DFT results

compound	system	theory	remark	O K-edge absorption intensity at the top of peak 1 of 4 (as a cross section) [Mb]	X-ray absorption cross-section σ at the 2nd of 4 O K-edge peaks [Mb]	O K-edge XANES intensity at the top of peak 3 of 4 (as a cross section) [Mb]	cross section at the 4th of 4 maxima in the O K-edge XANES [Mb]
amorphous InGaZnO₄	O atom (neighbours Ga at 1.80 Å (which has 4 O), Ga at 1.98 Å (5 O), In at 2.15 Å (6 O)), quenched structure 6, no defects, broadening of 1 eV, energy axis shifted so the ZnO peak matches experiment	r2SCAN with a full core hole	not checked against measurements; a learned potential made the glass	0.97	0.81	0.73	0.42